First-principles data

Within r²SCAN, the (210) surface of vacancy-ordered double perovskite cesium hexaiodotellurate(IV) (remark: perhaps lowered by a distortion) is found to have a surface energy of 0.11 J/m². Within r²SCAN, interstitial He in Ba3InRu2O9 (P63/mmc) is found to have a change of the cell's net moment with one He atom added of 0.00 μB. Within r²SCAN, HgW4S8 (R-3m) is found to have a volume of 19.8 Å³ per atom. Within r2SCAN+rVV10, the (210) surface of TiTe4 (P4/mcc) is found to have a work function of 4.54 eV. Within r²SCAN, Ta5Si3B (P63/mcm) is found to have a net moment of 0.00 μB per atom. Within r²SCAN, SrCdHf2O6 (R-3) is found to have a bulk modulus of 138 GPa. The (100) surface of cubic TiNiZn2 (F-43m) (nonmagnetic calculation) was studied in r²SCAN, where its surface energy equals 2.01 J/m². trigonal Cs2Hf15Al3Bi6 (P-3m1) was studied in r2SCAN+rVV10, where its mean surface energy of the equilibrium shape equals 0.40 J/m², its share of the equilibrium shape on its main form of face equals 79 %, its flatness of the equilibrium shape equals 7.4, its elongation of the equilibrium shape equals 1, its sphericity of the equilibrium shape equals 0.51 and its formation energy of a 5 nm particle equals -0.153 eV per atom. Within r2SCAN+rVV10, orthorhombic lithium superoxide is found to have a net moment of 0.00 μB per atom. Within r²SCAN, rhombohedral Co3Al4 (R-3m) is found to have an energy of formation of -0.40 eV per atom. hexagonal ordered MgSe0.75S0.25 (P-6m2) was studied in r2SCAN+rVV10, where its energy of formation equals -1.50 eV per atom. The (102) surface of tetragonal Pd2CuAg (P4/mmm) was studied in RPA, on RPBE's structures, where its adsorption energy of O in the RPA equals 1.10 eV. Within r2SCAN+rVV10, tetragonal Na3Sr4AgTe4F4 (P-42m) is found to have a net moment of 0.00 μB per atom. orthorhombic LaAl2As3 (Cmc2_1) was studied in r²SCAN, where its bulk modulus equals 62 GPa. The (100) surface of pyrite-type iridium(IV) selenide was studied in r²SCAN, where its surface energy equals 0.50 J/m². The (111) surface of monoclinic Sc4Zr9S24 (C2/m) was studied in r2SCAN+rVV10, where its surface energy equals 0.55 J/m². triclinic La23CmCu23AuBi32 (P1) was studied in r2SCAN+rVV10, where its volume equals 25.2 Å³ per atom. Within r²SCAN, tetragonal NiZnSb (P4/nmm) is found to have a net moment of 0.00 μB per atom. Within r²SCAN, orthorhombic NiRh3O8 (Immm) is found to have a calculated band gap of 0.00 eV. Within r²SCAN, BiMgZnVO6 (P21/m) is found to have a calculated least direct gap of 3.18 eV. Within r2SCAN+rVV10, K2Ba3Hf2O5ClF5 (P4/nmm) is found to have a holes' least distance to the next band, among the states near their edge of 0.00 eV, a hole mass in the lightest direction of 1.18 mₑ, a distance from the holes' edge to the other spin's of 0.00 eV and a holes' distance to the next band at their edge of 0.00 eV. Within r2SCAN+rVV10, the (0001) surface of Al2TiTe4 (R3m) is found to have a surface energy of 0.13 J/m². Within r²SCAN, a neutral missing Si atom (V_Si) in monoclinic Ac2Si2S7 (P2_1/c) (Si-rich regime) is found to have a defect formation energy of 3.75 eV. Within r²SCAN, hexagonal ScHBr2 (P6_3/mmc) is found to have a volume of 20.2 Å³ per atom.